DFT results

Compound  Symmetry  System  Theory  Remark  Calculated energy gap [eV]  experiment
Au5Cr  Cmmm, No. 65  under uniaxial strain of -1.2% in the [010] direction  GGA-PBEsol  -  0.00  -
NbHf2AlO8  I-4m2, No. 119  biaxially strained by -2.4% in the (001) plane  DD-RSH-CAM  -  5.14  -
wolframite InTaO4  P2/c  +1% biaxial strain in the (010) plane  HSE  -  5.18  -
CaPt2AlSi  P4/nmm  -  GGA-PBEsol  -  0.00  -
NbTa7C4  Pm, No. 6  -  HSE  -  0.00  -
SiSe2  P-3m1, No. 164  biaxially strained by +0.75% in the (0001) plane  LDA  -  0.29  unstrained SiSe2 (phase not stated): band gap 2.4 eV
MnPdCoFe3  P3m1, No. 156  under 10 GPa  HSE  -  0.00  -
TiGeO4  I-4  +1.5% biaxial strain in the (001) plane, other dimensions held  DD-RSH-CAM  -  9.41  -
C22H18O2  P-1, No. 2  under 4 GPa  vdW-DF3-opt1  -  1.81  -
Sc3Te2Se2  C2/m  -  HSE  -  0.00  -
CTe2  Pbcn, No. 60  biaxially strained by +2.4% in the (001) plane  r²SCAN  -  1.38  -
BaScAgSe3  P21/m  -  GGA-PBEsol  -  0.50  -
CaMnSb2  P4/nmm  +3% biaxial strain in the (001) plane  GGA-PBEsol  -  0.00  -
Zr2N2O  Cmc2_1, No. 36  at the lattice parameters of Ti2N2O  evGW@r²SCAN  -  1.82  -
Al4Ni2IrPt  Amm2, No. 38  -  TM  -  0.00  -
Se  C222_1, No. 20  -  QSGW  -  1.85  Se (P3121): band gap 1.86 eV
Ga4Cd3NiCa2  P-4m2, No. 115  at the lattice parameters of Ca2NiAu3Ga4  HSE  -  0.00  -
Sc2SnSe2Te2  C2, No. 5  Imm2 ordering  r²SCAN  -  0.38  -
CuLa2O4  Cmce, No. 64  -  vdW-DF3-opt2  -  0.00  -
CuAuAgIn  Pmm2  -  LDA  -  0.00  -
Fe3Cu  Cmcm  -  GGA-PBEsol  -  0.00  -
AlMgBr6  Fm-3m, No. 225  -  HSE  -  0.00  -
Si3GeC2  Cmc2_1, No. 36  under uniaxial strain of +1% in the [100] direction  GLLB-SC  -  1.81  -
Ga2AsSb  R3m, No. 160  +2% equibiaxial strain in (10-10), other strain components zero  GGA-PBEsol  -  0.00  unstrained GaAs0.5Sb0.5 (alloy, F-43m): band gap 0.81 eV
PbGe3O8  C2/m, No. 12  under uniaxial strain of -1.6% in the [010] direction  HSE06@PBE  -  2.26  -
Al4NiCo2Ru  P4/mmm, No. 123  +2.4% equibiaxial strain in (100), other strain components zero  HSE03  -  0.00  -
CuSrBaAsO  P-1, No. 2  -  HSE  doubtful: a label or description may not fit the structure that was computed  1.35  -
TiZr2Si2  P4/mbm, No. 127  -  GGA-PBEsol  -  0.00  -
CuK5As2  R-3m, No. 166  -  HSE12s  -  1.27  -
ZnGeP2  Pmn2_1, No. 31  -  sX-LDA  -  0.30  ZnGeP2 (chalcopyrite, I-42d): band gap 2.2 eV (0 K, direct)
V2OH2F2  C2/c, No. 15  -  HSE  -  2.78  -
ZnMgO2  Pmmn, No. 59  -  HSE06@PBE  -  4.25  Mg0.5Zn0.5O (alloy): band gap 4.5 eV (film, metastable solid solution)